[DFT (r2SCAN)] ScNbIr2Bi2 [Pmn21]: number of electrons in occupied 6s states per Bi atom = 1.6, occupied Bi 6s band center relative to the valence band maximum = -11.85 eV, number of electrons in occupied 6p states per Bi atom = 3.5, occupied Bi 6p band center relative to the valence band maximum = -3.74 eV
[r2SCAN with spin–orbit coupling] TlNbF6 [Fm-3m, #225]: spin splitting ΔE_VB = 0.00 meV, linear-in-k valence-band spin-splitting parameter = 0.00 eV Å, CB split-off energy = 0.14 eV, spin-orbit-induced spin splitting in the conduction band = 0.00 meV, spin-splitting coefficient α for conduction electrons = 0.00 eV Å
[r2SCAN+rVV10] La6CrGe2Se14 [P1]: conduction-band density-of-states effective mass = 2.2 m₀, effective density of states at the conduction band edge at 300 K = 8.2e+19 cm⁻³, spacing of the two lowest conduction bands in the spin channel of the CBM = 0.10 eV, opposite-spin CB edge relative to the overall CB minimum = 0.07 eV, m_h* = 6.9 m₀, hole density-of-states effective mass = 4.1 m₀
[DFT (r2SCAN)] Ti4MoCu [P4/mmm, #123]: unsigned quadrupole coupling constant (QCC) of Cu = 13.8 MHz, highest Cu NQR frequency = 6.89 MHz